{"compound": "non-crystalline InGaZnO4", "system": "In atom (with a share of the trapped electrons; neighbours O at 2.17, 2.19, 2.26, 2.37 and 2.55 Å; nearest metal Ga at 2.79 Å; 3.07 Å from the defect) at interstitial H (charge -1; as a hydroxyl; nearest metals Ga at 2.6 Å, Zn at 2.6 Å, Zn at 2.8 Å, In at 2.9 Å and In at 3.1 Å)", "method": "r2SCAN ΔSCF", "remark": "not checked against measurements; a learned potential made the glass; metals trap two of the electrons, and in HSE06 such forms are almost never as stable as charge +1; without the cell's charged background, about 0.2 eV higher per unit of positive charge", "ΔBE(In 3d) relative to the In mean in the defect-free film [eV]": 0.00}